Computed values

Crystal; Symmetry; Functional; Remark; Calculated energy difference ΔEg between the smallest direct and fundamental band gaps in TASK [eV]
CaBa2O3; P-3m1, trigonal; TASK; -; 0.13
ErIrH6; R-3m; TASK; 4f levels left out; 1.00
Be2PH; R-3m, rhombohedral; TASK; -; 0.85
GeSi2As3; P63/mcm, hexagonal; TASK; -; 0.40
ScC6As; P63mc, hexagonal; TASK; -; 0.00
AuLaO2; P2/c, monoclinic; TASK; -; 0.00
Si6As8Se3; P3m1, trigonal; TASK; -; 0.41
Zn4SiO6; P21, monoclinic; TASK; -; 0.04
ternary skutterudite Ge3Ir2S3; R-3, rhombohedral; TASK; -; 0.13
MgCa3GeN4; Pnna, orthorhombic; TASK; -; 0.00
IrGaSe3; Pnma, orthorhombic; TASK; -; 0.02
copper thiogallate (CuGaS2); Pna21, orthorhombic; TASK; -; 0.00
AlIn3LiAs3Se2; Imm2, orthorhombic; TASK; -; 0.00
InGeS; P3m1; TASK; -; 0.09
Ga5InS8; Cc, monoclinic; TASK; -; 0.15
Na2MgCdP2; P3m1; TASK; -; 0.00
BeCaO2; P3121, trigonal; TASK; -; 0.22
MoWSe2S2; P-6m2, hexagonal; TASK; -; 0.20
SnMg2As2; P-3m1, trigonal; TASK; -; 0.00
AgInGeSe4; I-4; TASK; -; 0.00
ThAgNSe; P4/nmm, tetragonal; TASK; -; 0.00
Be3ZnTe4; C2, monoclinic; TASK; -; 0.07
BeSiP2; I-42d; TASK; -; 0.00
SnAlF5; P2/c, monoclinic; TASK; -; 0.03